Simulation summary

| Formula | Space group | Functional | Bulk modulus in HSE06 [GPa] | Shear modulus in HSE06 [GPa] | Young's modulus in HSE06 [GPa] | Mean sound speed [km/s] | Shear modulus of the softest plane and direction [GPa] |
|---|---|---|---|---|---|---|---|
| orthorhombic AgBaTe₃Y | Cmcm, no. 63 | HSE06+D3 | 44 | 25 | 62 | 2.153 | 13.9 |